When CaYCu4 in No. 44 is calculated with r2SCAN, the Ca-3d N(EF) per eV per Ca atom is 0.43, the Y-4d N(EF) per eV per Y atom is 1.03 and the Cu-3d N(EF) per eV per Cu atom is 0.070. We ran r2SCAN on CuInAl4Se8 in No. 5 and found that its atomic volume is 24.8 Å³ per atom. When BaLaAu3 in No. 63 is calculated with r2SCAN, the reflectance at a wavelength of 450 nm is 43 %, the reflectance at a wavelength of 550 nm is 46 %, the reflectance at a wavelength of 633 nm is 47 % and the reflectance at a wavelength of 650 nm is 48 %. We ran r2SCAN+U shifted to the HSE06 gap on Ba2YWO6 in C2/m and found that its computed E_onset − Eg is 1.70 eV, its direct-transition absorption onset at α = 10 × 10⁴ cm⁻¹ is 2.69 eV, its linear absorption coefficient (direct transitions, 589 nm) is 0.081 per μm and its photovoltaic efficiency limit of a 0.5 μm film from direct optical transitions is 5.0 %. When ordered Na0.75Li0.25I in No. 65 is calculated with r2SCAN shifted to the HSE06 gap + spin-orbit coupling, the long-wavelength limit of the optical refractive index n∞ is 1.89, the ε_inf is 3.56, the 589 nm refractive index is 1.94, the long-wavelength refractive-index anisotropy is 0.001, the Δn at 589 nm is 0.001 and the Abbe number (νd) is 24. We ran HSE06 on RhSbO4 in No. 109 and found that its computed band gap Eg is 1.98 eV. When SrLaMnWO6 in I-4 is calculated with r2SCAN+U, the pressure derivative of the band gap is -18.1 meV/GPa, the computed bandgap volume deformation potential αV is 2.62 eV, the computed dE_g^dir/d ln V is 2.62 eV, the log-log slope of magnetic moment versus volume is 0.20 and the incompressibility K is 145 GPa. When Pd5Zn4In in No. 123 is calculated with r2SCAN, the atomic volume is 14.6 Å³ per atom. We ran r2SCAN on Gd4Zr3O12 in P1 and found that its electron effective mass is 3.10 m_e. When VFeCoIr in No. 47 is calculated with r2SCAN, the atomic volume is 12.5 Å³ per atom. When Ca3Zn11 in Immm is calculated with r2SCAN, the avg. Bader vol. (Ca) is 13.9 Å³ and the avg. Bader vol. (Zn) is 19.2 Å³. When BaVSe3 in No. 36 is calculated with r2SCAN+rVV10, the plasma frequency ωp is 0.27 eV, the Fermi velocity vF (rms) is 1.72 ×10⁵ m/s, the smallest principal plasma frequency is 0.25 eV, the largest principal plasma frequency is 0.29 eV and the current spin polarisation P is 95 %. We ran r2SCAN+U+rVV10 on Sn2MoF8 in P-1 and found that its atomic volume is 15.2 Å³ per atom. We ran r2SCAN on Ru5AuGa6 in No. 71 and found that its real part ε1 of the complex permittivity for 633 nm light is 5.7 and its ε″(633 nm) is 15. When Pd6Zn2B in No. 225 is calculated with r2SCAN, the ħω_p (intraband, unscreened) is 4.50 eV, the −ε1/ε2 at 633 nm is 0.48, the solar absorptance of an opaque sample is 36 %, the visible light transmittance of a 10 nm film is 22 % and the interband ε2 averaged over 800–2500 nm is 34. When Fe4Pt5Zn in No. 123 is calculated with r2SCAN, the mean Bader effective charge QB of Fe is 0.80 e, the mean Bader effective charge QB of Pt is -0.76 e and the mean Bader effective charge QB of Zn is 0.61 e. We ran r2SCAN on Ag3ZnGaAl in P21/m and found that its N(EF) is 0.27 per eV per atom. We ran r2SCAN on LaNbB4 in No. 191 and found that its atomic volume is 11.2 Å³ per atom. When BaAg2InGe in No. 44 is calculated with r2SCAN, the nearest-neighbour Ag–Ge distance is 2.67 Å, the nearest-neighbour In–Ge distance is 2.79 Å and the nearest-neighbour Ba–Ge distance is 3.50 Å. We ran r2SCAN+rVV10 on RbYCuBr6 in No. 1 and found that its electron density-of-states effective mass is 10 m_e, its Nc at 300 K is 8.1e+20 cm^-3, its ΔE to next CB (same spin) is 3.26 eV, its mh is 11 m_e, its mdh* is 7.2 m_e and its effective DOS Nv (T = 300 K) is 4.9e+20 cm^-3. We ran r2SCAN on PrNi3In6 in No. 59 and found that its Pr 5d PDOS per atom integrated over occupied states is 2.3, its occupied Pr 5d band center relative to the Fermi level is -2.23 eV, its Ni 3d PDOS per atom integrated over occupied states is 8.9, its occupied Ni 3d band center relative to the Fermi level is -1.71 eV, its In 5s PDOS per atom integrated over occupied states is 1.1 and its occupied In 5s band center relative to the Fermi level is -5.75 eV. We ran r2SCAN+U on CaAgNiF6 in No. 15 and found that its magnetisation μ0M is 0.095 T. When PdSnSe in P213 is calculated with r2SCAN, the real part ε1 of the complex permittivity for 633 nm light is 11 and the ε″(633 nm) is 23. We ran r2SCAN+rVV10 on AgGaSe2 in Pmn21 and found that its L* value is 61, its CIELAB a* is -1, its CIE b* is 6 and its C* value in CIELAB color space is 6.